First-principles data

compound & symmetry & case & theory & remark & result \\
\hline
hydroxylated α-Al$_{2}$O$_{3}$(0001) surface with 15.3 bridging OH groups per nm² & - & surface O atom (bonded to H and 2 Al, and to Al of the adsorbate; donating 2 H bonds to O; 0.1 Å above the adsorbate-free surface's top heavy atom) beside the adsorbed product of the step O-AlMe2* + O3 → O-AlMe(OOOMe)* (earlier: AlMe3 monomer binds at O-H and loses Me as CH4), θ = 0.73 nm⁻² & r2SCAN on r2SCAN+rVV10 geometries & the product may have lower forms & ground-state partial charge on O from Bader analysis -1.55 e; Bader charge on core-ionised O, counting the hole's positive charge -0.98 e \\
electron-attachment-induced cleavage of vapor-phase ZnCl$_{2}$(AsH$_{3}$) into neutral ZnCl(AsH$_{3}$) and the atomic chlorine anion & - & - & B2GP-PLYP-D3(BJ)//ωB97X-D3(BJ) & not checked against measurements & thermodynamic threshold (T = 0 K) 0.95 eV \\
amorphous In-Ga-Zn oxide (In:Ga:Zn = 5:1:6) & - & In atom (bonded to 6 O; 3.61 Å from the defect) at an O vacancy (charge +2; the missing O was bonded to 4 In; nearest metals In at 1.8 Å, In at 2.2 Å, In at 2.2 Å, In at 2.8 Å and In at 3.6 Å) & r2SCAN meta-GGA & not checked against measurements; a learned potential made the glass; includes a lasting rearrangement of the glass; without the cell's charged background, about 0.2 eV higher per unit of positive charge; with the core hole its sign may differ & In 1s BE shift (initial state only) vs. mean In BE of the defect-free film -0.30 eV; initial-state contribution to the In 1s binding energy shift, referenced to the same atom with no defect present 0.02 eV \\
Pb$_{2}$ZrTiO$_{6}$ & R3m & As$_{\mathrm{Pb}}$, 3a site, CN = 9 (O), d$_{avg}$ = 2.77 Å & HSE06 hybrid DFT & this method missed its lab check on levels & 0–0 transition energy for hole capture starting from charge state 0 3.25 eV; Franck–Condon shift for hole capture at charge 0 0.74 eV; mean phonon energy ħω for hole capture at q = 0 80 meV; classical hole capture barrier from the configuration coordinate diagram (initial charge 0) 2.13 eV; PL band maximum ħω_max for radiative capture of a VBM hole in charge state 0 2.51 eV; emission FWHM at 300 K for hole capture in charge state 0 0.60 eV \\
initially clean β-Si$_{3}$N$_{4}$(10$\bar{1}$0) surface with 2 N replaced by 3 O at each of 2.3 sites per nm² & - & reaction 2 N(surface) + 3/2 O2(g) → 3 O(surface) + N2(g), A = 1.32 nm² per surface cell & r2SCAN+rVV10 & not checked against measurements; a rebuilt layer, which a real surface needn't reach & coverage-averaged reaction energy, 0 → this coverage -12.64 eV \\
amorphous InGaZnO4 of low density (4.75 g/cm³) & - & H atom (neighbours Ga at 1.53 Å (which has 3 O); nearest O at 2.75 and 2.85 Å) at an O vacancy holding one H (charge -1; as H on metal; the missing O was bonded to 1 In, 1 Ga and 1 Zn; nearest metals In at 2.0 Å, Zn at 2.0 Å, Ga at 2.0 Å, Ga at 3.0 Å and Zn at 3.7 Å) & HSE06 on r2SCAN geometries & such values missed their lab check, which had only other elements; a learned potential made the glass; it may ionize in a larger cell; metals trap two of the electrons, and in HSE06 such forms are almost never as stable as charge +1 & electric quadrupole coupling constant C_Q of the ²H nucleus 0.084 MHz; EFG asymmetry parameter η 0.06 \\
HNEtMe adsorbed on amorphous SiO2 with 4.1 OH per nm² & - & coverage 0.69 per nm², reacted: C3H10N (with H from the surface, unbound) & ωB97M-V//r2SCAN+rVV10 & the same calculation in r2SCAN+rVV10 missed its lab check; one small patch, and a learned potential made the glass; the surface is metastable, as it has a lower form; other products may be lower & energy of reactive adsorption from the gas phase, negative for exothermic adsorption -1.04 eV \\
amorphous In-Ga-Zn oxide (In:Ga:Zn = 3:1:2) & - & metal atom (of those within 4 Å) whose 1s level changes most at interstitial H (charge +1) & HSE06 on r2SCAN geometries & such values missed their lab check; a learned potential made the glass; some sites aren't minima in HSE06; some sites include a lasting rearrangement of the glass & average magnitude of C_Q(⁷¹Ga) over 6 such Ga sites 17.2 MHz; lowest gallium-71 quadrupolar coupling magnitude C_Q across 6 sites where the atom is gallium 8.6 MHz; highest gallium-71 quadrupolar coupling magnitude C_Q across 6 sites where the atom is gallium 27.6 MHz; 1σ spread of the ⁷¹Ga NQCC (C_Q, absolute value) across 6 Ga-occupied sites 7.5 MHz \\
wurtzite-structure AlN containing 8.33 at.% calcium and 8.33 at.% hafnium relative to total cations & - & stress-free, single Al$_{40}$Ca$_{4}$Hf$_{4}$N$_{48}$ special quasirandom structure, lowest-barrier path found without constraints for polarization reversal in 48 formula units & DFT (PBEsol) & not checked against measurements & polarisation switching barrier 69.7 meV per formula unit \\
ZnCl on the (111) surface of copper & - & - & RPBE//rev-vdW-DF2 & the same calculation in rev-vdW-DF2 missed its lab check & reaction energy of formation from solid zinc, gaseous HCl and gaseous H$_{2}$ -1.17 eV \\
scandium-doped AlN, hexagonal BN-like polymorph with planarity enforced, 16.7% cation-site doping & - & stress-free, Al$_{40}$Sc$_{8}$N$_{48}$ SQS supercell, one configuration & HSE06 on r2SCAN+rVV10 geometries & not checked against measurements & energy relative to the wurtzite phase 140.6 meV per formula unit \\
MoP & P-6m2 & free-standing 1.11 nm thick (0001) film, 7 atomic layers, both faces Mo-terminated, with 5.5 N atoms/nm² adsorbed in an ordered layer on the top face, 300 K, current along [1-100] & r2SCAN meta-GGA & not checked against measurements & ballistic conductance per unit width for a Fermi level shift of -0.2 eV 7.84 G₀/nm; ballistic conductance per unit width for a Fermi level shift of -0.1 eV 7.10 G₀/nm; ballistic conductance per unit width for a Fermi level shift of +0.1 eV 6.71 G₀/nm; ballistic conductance per unit width for a Fermi level shift of +0.2 eV 5.71 G₀/nm \\
orthorhombic Hf0.5Zr0.5O2 between W(001) electrodes with 6.0 more O per nm² & - & O atom (bonded to 2 Zr at 2.00 to 2.20 Å and 1 W at 2.23 Å; 2.0 Å into the orthorhombic Hf0.5Zr0.5O2 from the electrode's outer plane that the polarization points towards) in a stack & PBEsol ΔSCF on r2SCAN geometries & atoms' shifts narrowly missed their lab check; one small model of the interface; the stack has a lower, rebuilt form; the shift's zero is unsure by a few tenths of an eV & ΔE$_{B}$(O 1s) relative to the average at 3–5.5 Å from the metal in orthorhombic Hf$_{0.5}$Zr$_{0.5}$O$_{2}$ -0.52 eV; initial-state part of the O 1s shift (relative to the mean line 3 to 5.5 Å from the metal in the orthorhombic Hf0.5Zr0.5O2) 0.00 eV; final-state (screening) part of the O 1s shift (relative to the mean line 3 to 5.5 Å from the metal in the orthorhombic Hf0.5Zr0.5O2) -0.52 eV \\
the gas-phase reaction [La(NHtBu)3]2 → 2 La(NHtBu)3 & - & - & PBE0-D3(BJ) & not checked against measurements & dissociation enthalpy ΔH at 298 K 212.8 kJ/mol; reaction entropy at 298 K and 1 bar 198 J/(mol K) \\
gas-phase reaction As(NiPr2)3 → AsH(NiPr2)2 + iPrN=CMe2 & - & - & PBE0-D3(BJ) & not checked against measurements & reaction enthalpy at 298 K 55.6 kJ/mol; reaction entropy at 298 K and 1 bar 242 J/(mol K) \\
Ga-Zn-O in the amorphous phase (Ga:Zn at. ratio 5:1) & - & O atom (of those within 4 Å) whose 1s level changes most at an O vacancy (charge +2) & LAK on r2SCAN geometries & such values missed their lab check; a learned potential made the glass; some sites include a lasting rearrangement of the glass & average magnitude of C_Q = e²qQ/h for ¹⁷O across 7 sites 4.65 MHz; ¹⁷O C_Q magnitude (min of 7 sites) 3.23 MHz; unsigned ¹⁷O QCC (C_Q), max. over 7 sites 6.00 MHz; SD (1σ) of abs(C_Q) for ¹⁷O over 7 sites 1.10 MHz \\
a-In–Ga–Zn–O with cation ratio In:Ga:Zn = 1:1:2 & - & O atom (bonded to 2 In, 1 Ga and 1 Zn; 3.24 Å from the defect) at an O vacancy holding two H (charge +2; as one H on metal and a hydroxyl; the missing O was bonded to 2 In and 2 Zn; nearest metals In at 2.0 Å, Zn at 2.5 Å, In at 2.8 Å, Zn at 3.1 Å and Zn at 3.5 Å) & r2SCAN meta-GGA & such values missed their lab check; a learned potential made the glass & nuclear quadrupole coupling constant C_Q of ¹⁷O 1.66 MHz; EFG asymmetry parameter η 0.85 \\
AlCl3 adsorbed on GaN(0001), with H on three in four of the top Ga atoms & - & coverage 0.95 per nm², intact & ωB97M-V//r2SCAN+rVV10 & not checked against measurements; partly dissociated, with a bond stretched by over 18%; the slab has an unscreened polarization field; counts from the monomer, though the vapour can be largely dimers; a bond of the surface opens & adsorption energy E$_{ads}$ (negative = exothermic) -2.29 eV \\
transfer of the cyclopentadienyl ring from adsorbed CpAl(CH$_{3}$CH(CH$_{2}$)CH$_{3}$)2 to the Al/Sc-terminated Al$_{3}$Sc(111) surface to leave adsorbed Al(CH$_{3}$CH(CH$_{2}$)CH$_{3}$)2 & - & - & RPBE//rev-vdW-DF2 & the reactant is unbound in this method, so this means little & barrier height from the adsorbed reactant to the transition state 0.02 eV \\
clean W(110) & - & reaction HfCl4 → HfCl3* + Cl* at a full inhibitor layer of pyridine (bound by pyridine → C5H4N* + ½ H2; 4.7 per nm²), less one molecule per cell,, slab cell with a surface area of 1.48 nm² & optB88-vdW//r2SCAN+rVV10 & not checked against measurements; a higher saddle may lie on the way; the inhibitors move aside, over an unknown barrier & transition-state level, with the zero of energy at the separated reactants -0.65 eV; activation barrier from the adsorbed state 1.53 eV; transition-state destabilization by the inhibitor (positive if raised), inhibited minus uninhibited surface at their respective best sites 1.80 eV \\
decomposition of surface-bound CH$_{3}$CHCH$_{2}$ to surface-bound CH$_{3}$CHCH and hydrogen adatom on Mo(111) & - & - & rev-vdW-DF2 & not checked against measurements & reaction energy at infinite separation of the adsorbed species -0.12 eV \\
bare Ir(111) & - & C atom (in C6H18N3Si; bonded to 3 H and N; C-N 1.48 Å; one of 5 alike) of reacted SiH(NMe2)3 (split into C6H18N3Si (on Ir) and H (on Ir)), coverage 0.98 per nm² & r2SCAN+rVV10 & other products may be lower & shortest C–H bond length 1.08 Å; maximum bond distance r$_{max}$(C–H) 1.10 Å; Δz above the uppermost heavy atom of the adsorbate-free surface 3.0 Å \\
the reaction MoF* + H* → Mo* + HF* on Mo/Si-terminated tetragonal MoSi2(110) & - & - & harmonic transition-state theory on optB88-vdW//rev-vdW-DF2 & the same calculation in rev-vdW-DF2 missed its lab check on barriers; the saddle is only one stage's, and another may be higher; DFT didn't follow the whole path & base-10 logarithm of the per-site forward rate constant in s⁻¹ at 200 °C and unit coverages -7.7; base-10 logarithm of the per-site forward rate constant in s⁻¹ at 300 °C and unit coverages -4.1; base-10 logarithm of the per-site forward rate constant in s⁻¹ at 400 °C and unit coverages -1.5; common logarithm of the rate constant of the back reaction in s⁻¹ per site, at 300 °C and unit coverages 12.2 \\
Nb$_{5}$B$_{6}$ & Cmmm & r2SCAN-optimized geometry with lattice parameters a < c < b & r2SCAN meta-GGA & - & average carrier speed at the Fermi level 6.52 ×10⁵ m/s \\